Simulation summary

C-type scandium sesquioxide, Va(O)-Mg(Sc) complex, ground-state structure at each charge state q | DFT-r2SCAN (remark: not checked against measurements) | relaxation volume (charge -1, Fermi level at the valence band top): -0.7 Å³ | relaxation volume (charge -1, Fermi level at the conduction band bottom): -2.0 Å³ | slope of the formation energy with tensile biaxial strain in the (001) plane (charge -1, Fermi level at the valence band top, minimum over orientations): 2 meV/% | slope of the formation energy with tensile biaxial strain in the (001) plane (charge -1, Fermi level at the valence band top, maximum over orientations): 20 meV/% | slope of the formation energy with tensile strain under uniaxial stress along [110] (charge -1, Fermi level at the valence band top, minimum over orientations): -3 meV/% | slope of the formation energy with tensile strain under uniaxial stress along [110] (charge -1, Fermi level at the valence band top, maximum over orientations): 14 meV/%
monoclinic HfO2 (P21/c), Ba on Hf's site next to F on O's site, in its lowest form at each charge | DD-r²SCAN (remark: not checked against measurements) | relaxation volume (charge -1, Fermi level at the valence band top): 18.0 Å³ | relaxation volume (charge -1, Fermi level at the conduction band bottom): 16.8 Å³ | slope of the formation energy with tensile biaxial strain in the (001) plane (charge -1, Fermi level at the valence band top): -376 meV/% | slope of the formation energy with tensile strain under uniaxial stress along [100] (charge -1, Fermi level at the valence band top): -160 meV/%
α-Al2O3 (R-3c), Ge on Al's site next to interstitial O, in its lowest form at each charge | DFT-r2SCAN (remark: not checked against measurements) | relaxation volume (charge -1, Fermi level at the valence band top): 10.7 Å³ | relaxation volume (charge -1, Fermi level at the conduction band bottom): 2.8 Å³ | slope of the formation energy with tensile biaxial strain in the (001) plane (charge -1, Fermi level at the valence band top): -411 meV/% | slope of the formation energy with tensile strain under uniaxial stress along [100] (charge -1, Fermi level at the valence band top, minimum over orientations): -156 meV/% | slope of the formation energy with tensile strain under uniaxial stress along [100] (charge -1, Fermi level at the valence band top, maximum over orientations): -127 meV/%
cubic BAs (F-43m), As on B's site next to Be on B's site, in its lowest form at each charge | DFT-r2SCAN (remark: not checked against measurements) | relaxation volume (charge 0): 23.1 Å³ | slope of the formation energy with tensile biaxial strain in the (001) plane (charge 0, minimum over orientations): -318 meV/% | slope of the formation energy with tensile biaxial strain in the (001) plane (charge 0, maximum over orientations): -299 meV/% | slope of the formation energy with tensile strain under uniaxial stress along [110] (charge 0, minimum over orientations): -165 meV/% | slope of the formation energy with tensile strain under uniaxial stress along [110] (charge 0, maximum over orientations): -129 meV/%
tantalum(III) nitride (P-6m2, no. 187), Ar(i), energetically most favorable site, Ar dislodges N and takes its place, 6 Ta and 4 N around Ar, host N moved off regular sites | DFT-r2SCAN (remark: rough, from a coarse k-mesh) | relaxation volume: 21.5 Å³
monoclinic zirconium(IV) oxide (P2_1/c, no. 14), F(i)-Ga(Zr) complex, ground-state structure at each charge state q | DFT-HSE06 (remark: not checked against measurements) | relaxation volume (charge 0): 2.6 Å³ | slope of the formation energy with tensile biaxial strain in the (001) plane (charge 0): 139 meV/% | slope of the formation energy with tensile strain under uniaxial stress along [100] (charge 0): -5 meV/%
quartz (silicon(IV) oxide) (P3_221, no. 154), Li(i)-C(O) complex, ground-state structure at each charge state q | DFT-r2SCAN (remark: not checked against measurements) | relaxation volume (charge -1, Fermi level at the valence band top): 14.4 Å³ | relaxation volume (charge -1, Fermi level at the conduction band bottom): -0.5 Å³ | slope of the formation energy with tensile biaxial strain in the (001) plane (charge -1, Fermi level at the valence band top): -59 meV/% | slope of the formation energy with tensile strain under uniaxial stress along [100] (charge -1, Fermi level at the valence band top, minimum over orientations): -51 meV/% | slope of the formation energy with tensile strain under uniaxial stress along [100] (charge -1, Fermi level at the valence band top, maximum over orientations): -8 meV/%
ruthenia (P4_2/mnm, no. 136), F(i), alternative low site, F in a 2 Ru + 4 O environment, host O displaced, 1.19 Å from the nearest perfect-lattice O site | DFT-r2SCAN (remark: run without spin, though r2SCAN would give the crystal moments; rough, from a coarse k-mesh) | relaxation volume: 3.4 Å³
α-quartz GeO2 (P3121), Y on Ge's site next to Y on Ge's site, in its lowest form at each charge | DD-r²SCAN (remark: depends on the cell's size; not checked against measurements) | relaxation volume (charge 0): 20.5 Å³ | slope of the formation energy with tensile biaxial strain in the (001) plane (charge 0): -70 meV/% | slope of the formation energy with tensile strain under uniaxial stress along [100] (charge 0, minimum over orientations): -74 meV/% | slope of the formation energy with tensile strain under uniaxial stress along [100] (charge 0, maximum over orientations): 34 meV/%
wurtzite gallium mononitride, Sn(Ga)-Ca(Ga) complex, ground-state structure at each charge state q | DFT-HSE06 (remark: not checked against measurements) | relaxation volume (charge +1, Fermi level at the valence band top): 17.6 Å³ | relaxation volume (charge +1, Fermi level at the conduction band bottom): 23.7 Å³ | slope of the formation energy with tensile biaxial strain in the (001) plane (charge +1, Fermi level at the valence band top): -407 meV/% | slope of the formation energy with tensile strain under uniaxial stress along [100] (charge +1, Fermi level at the valence band top, minimum over orientations): -140 meV/% | slope of the formation energy with tensile strain under uniaxial stress along [100] (charge +1, Fermi level at the valence band top, maximum over orientations): -136 meV/%
cubic yttrium sesquioxide (Ia-3, no. 206), Ge(Y)-Al(Y) complex, ground-state structure at each charge state q | DFT-r2SCAN (remark: not checked against measurements) | relaxation volume (charge -1, Fermi level at the valence band top): -7.7 Å³ | relaxation volume (charge -1, Fermi level at the conduction band bottom): -12.1 Å³ | slope of the formation energy with tensile biaxial strain in the (001) plane (charge -1, Fermi level at the valence band top, minimum over orientations): 42 meV/% | slope of the formation energy with tensile biaxial strain in the (001) plane (charge -1, Fermi level at the valence band top, maximum over orientations): 98 meV/% | slope of the formation energy with tensile strain under uniaxial stress along [110] (charge -1, Fermi level at the valence band top, minimum over orientations): 0 meV/% | slope of the formation energy with tensile strain under uniaxial stress along [110] (charge -1, Fermi level at the valence band top, maximum over orientations): 59 meV/%
zircon-type hafnium(IV) silicate, Pd(i), lowest-energy state along the hop path | DFT-HSE06 (remark: not checked against measurements) | relaxation volume (charge 0): 10.7 Å³
B1 magnesium monoxide, Va(Mg)-Sc(Mg) complex, ground-state structure at each charge state q | DFT-HSE06 (remark: not checked against measurements) | relaxation volume (charge -1, Fermi level at the valence band top): 5.6 Å³ | relaxation volume (charge -1, Fermi level at the conduction band bottom): -4.8 Å³ | slope of the formation energy with tensile biaxial strain in the (001) plane (charge -1, Fermi level at the valence band top, minimum over orientations): -85 meV/% | slope of the formation energy with tensile biaxial strain in the (001) plane (charge -1, Fermi level at the valence band top, maximum over orientations): -67 meV/% | slope of the formation energy with tensile strain under uniaxial stress along [110] (charge -1, Fermi level at the valence band top, minimum over orientations): -40 meV/% | slope of the formation energy with tensile strain under uniaxial stress along [110] (charge -1, Fermi level at the valence band top, maximum over orientations): -27 meV/%
aluminium nitride (F-43m, no. 216), Bi on N's site at the intrinsic stacking fault on (111), charge state 0 | r²SCAN (VASP) | relaxation volume (far from the fault): 26.5 Å³
W2C (P-31m), F trapped at a vacancy of W, F next to 3 W and 1 C | DFT-r2SCAN (remark: rough, from a coarse k-mesh) | relaxation volume: 0.4 Å³
β-Ga2O3 (C2/m), Fe on Ga's site next to Mg on Ga's site, in its lowest form at each charge | DD-r²SCAN (remark: not checked against measurements) | relaxation volume (charge 0): 1.9 Å³
zinc blende gallium monoarsenide (F-43m, no. 216), Si(As)-S(As) complex, ground-state structure at each charge state q | DD-r²SCAN | relaxation volume (charge 0): -3.7 Å³ | slope of the formation energy with tensile biaxial strain in the (001) plane (charge 0, minimum over orientations): 18 meV/% | slope of the formation energy with tensile biaxial strain in the (001) plane (charge 0, maximum over orientations): 24 meV/% | slope of the formation energy with tensile strain under uniaxial stress along [110] (charge 0, minimum over orientations): 8 meV/% | slope of the formation energy with tensile strain under uniaxial stress along [110] (charge 0, maximum over orientations): 12 meV/%
zinc-blende ZnS (F-43m), Na on Zn's site next to a vacancy of S, in its lowest form at each charge | DD-r²SCAN (remark: not checked against measurements) | relaxation volume (charge +1, Fermi level at the valence band top): 18.4 Å³ | relaxation volume (charge +1, Fermi level at the conduction band bottom): 28.2 Å³ | slope of the formation energy with tensile biaxial strain in the (001) plane (charge +1, Fermi level at the valence band top): -73 meV/% | slope of the formation energy with tensile strain under uniaxial stress along [110] (charge +1, Fermi level at the valence band top, minimum over orientations): -45 meV/% | slope of the formation energy with tensile strain under uniaxial stress along [110] (charge +1, Fermi level at the valence band top, maximum over orientations): -30 meV/%
β-trisilicon tetranitride, H(i)-Ti(Si) complex, ground-state structure at each charge state q | DFT-HSE06 (remark: not checked against measurements) | relaxation volume (charge 0): 10.3 Å³
zincite (zinc monoxide), Li(Zn)-Li(Zn) complex, ground-state structure at each charge state q | HSEsol (remark: the pair may not be bound; not checked against measurements) | relaxation volume (charge -2, Fermi level at the valence band top): -5.9 Å³ | relaxation volume (charge -2, Fermi level at the conduction band bottom): -10.6 Å³ | slope of the formation energy with tensile biaxial strain in the (001) plane (charge -2, Fermi level at the valence band top): 67 meV/% | slope of the formation energy with tensile strain under uniaxial stress along [100] (charge -2, Fermi level at the valence band top, minimum over orientations): 17 meV/% | slope of the formation energy with tensile strain under uniaxial stress along [100] (charge -2, Fermi level at the valence band top, maximum over orientations): 19 meV/%
4H-carborundum, Ti(Si)-S(C) complex, ground-state structure at each charge state q | DFT-r2SCAN (remark: not checked against measurements) | relaxation volume (charge +2, Fermi level at the valence band top): 13.7 Å³ | relaxation volume (charge +2, Fermi level at the conduction band bottom): 14.4 Å³ | slope of the formation energy with tensile biaxial strain in the (001) plane (charge +2, Fermi level at the valence band top): -564 meV/% | slope of the formation energy with tensile strain under uniaxial stress along [100] (charge +2, Fermi level at the valence band top): -226 meV/%
bixbyite diindium trioxide (Ia-3, no. 206), Ti(In)-N(O) complex, ground-state structure at each charge state q | DFT-HSE06 (remark: not checked against measurements) | relaxation volume (charge 0): -6.6 Å³ | slope of the formation energy with tensile biaxial strain in the (001) plane (charge 0, minimum over orientations): 63 meV/% | slope of the formation energy with tensile biaxial strain in the (001) plane (charge 0, maximum over orientations): 77 meV/% | slope of the formation energy with tensile strain under uniaxial stress along [110] (charge 0, minimum over orientations): 17 meV/% | slope of the formation energy with tensile strain under uniaxial stress along [110] (charge 0, maximum over orientations): 29 meV/%
diamond (carbon), Va(C)-Mg(C) complex, ground-state structure at each charge state q | DFT-HSE06 (remark: the spin is unsure) | relaxation volume (charge -1, Fermi level at the valence band top): 6.2 Å³ | relaxation volume (charge -1, Fermi level at the conduction band bottom): 5.3 Å³ | slope of the formation energy with tensile biaxial strain in the (001) plane (charge -1, Fermi level at the valence band top, minimum over orientations): -402 meV/% | slope of the formation energy with tensile biaxial strain in the (001) plane (charge -1, Fermi level at the valence band top, maximum over orientations): -277 meV/% | slope of the formation energy with tensile strain under uniaxial stress along [110] (charge -1, Fermi level at the valence band top, minimum over orientations): -289 meV/% | slope of the formation energy with tensile strain under uniaxial stress along [110] (charge -1, Fermi level at the valence band top, maximum over orientations): -96 meV/%
titanium (P6_3/mmc, no. 194), S trapped at a vacancy, S at a site neighboring 10 Ti | DFT-r2SCAN (remark: rough, from a coarse k-mesh) | relaxation volume: -5.5 Å³